Computed values

[HSE06 on r²SCAN geometries] amorphous form of InGaZnO4, O atom (bonded to 2 In and 1 Ga; 3.93 Å from the defect) at an O vacancy holding two H (charge 0; as two H on metals; the missing O was bonded to 1 Ga and 2 Zn; nearest metals Zn at 1.5 Å, Zn at 2.7 Å, Zn at 2.8 Å, Zn at 3.5 Å and Ga at 3.5 Å) (remark: such values missed their lab check; a learned potential made the glass; the structure isn't a minimum in HSE06; includes a lasting rearrangement of the glass): ¹⁷O NMR quadrupolar coupling parameter C_Q = 5.52 MHz